Calculated properties

Task: estimate the MN12-SX result for K3 S2 Se2 Ta1 (space group Fmm2, no. 42) (on the lattice of Rb3TaS2Se2).
Answer: computed smallest direct gap 2.944 eV

Q: What does PBEsol0 give for ZrSiC2 (space group R3m)?
A: The computed smallest direct gap is 2.168 eV.

Task: estimate the HISS result for Ga2 Mg1 O6 Zn2 (space group R3m, no. 160).
Answer: computed smallest direct gap 4.249 eV

Task: estimate the HSE06 result for Bi12SnO20 (space group I23) (-2.4% uniaxial strain along [111]).
Answer: computed smallest direct gap 4.028 eV, energy relative to the unstrained cell 1.983 meV/atom and uniaxial stress, positive in tension -1.628 GPa

Task: estimate the DD-PBE0 result for wurtzite ZnO (space group P63mc) (-3% biaxial strain in the (10-10) plane).
Answer: computed smallest direct gap 2.962 eV
In the lab, unstrained ZnO (adamantine, P63mc) shows a band gap of 3.3 eV (300 K).

Q: What does HSE06 give for Al1 As1 In2 P2 (space group I-4m2, no. 119) (on the lattice of Ga2AlP2As)?
A: The computed smallest direct gap is 2.293 eV.

Task: estimate the r2SCAN+D3(BJ) result for Pt1 Se8 Sn1 Zr2 (space group P3m1, no. 156) (+3% biaxial strain in the (0001) plane, other dimensions held).
Answer: computed smallest direct gap 0.943 eV

Task: estimate the r2SCAN+rVV10 result for antimony selenide (Sb2Se3) (space group P-3m1, no. 164).
Answer: computed smallest direct gap 0.257 eV
When Sb2Se3 (phase not stated) is measured, the smallest direct gap is 1.17 eV (polycrystal, stoichiometric).

Q: What does DSH give for AgRbBi2S4 (space group C2)?
A: The computed smallest direct gap is 2.459 eV.

Q: What does HSE06 give for Be3 Hg1 S2 Se2 (space group Pmm2, no. 25)?
A: The computed smallest direct gap is 2.459 eV.

Q: What does HSEsol give for Pb1 Se1 Sn1 Te1 (space group Pmc21, no. 26)?
A: The computed smallest direct gap is 0.771 eV.

Task: estimate the CAM-B3LYP result for sodium hydrosulfide (NaHS) (space group P21/m, no. 11) (on the lattice of NaHSe).
Answer: computed smallest direct gap 6.799 eV